{"formula": "Zr3Ta2C5", "case": "(100)-cut slab, about 14 Å thick ({211} on the underlying cubic axes), with Al for the outermost Ta", "xc": "DFT-PBEsol", "mean nearest-neighbour (NN) spacing [angstrom]": 2.169, "thickness between the outermost atoms [angstrom]": 12.80, "minimum distance d_min from a substitution site to any atom in the rest of the slab [angstrom]": 1.973}
{"formula": "Ca3Pd2", "sg": "R-3", "case": "neutral vacant calcium site (4-fold site), 30-atom cell", "xc": "BEEF-vdW", "mean density of states in a window of roughly ±0.4 eV centred on E_F [states/eV per atom]": 0.446}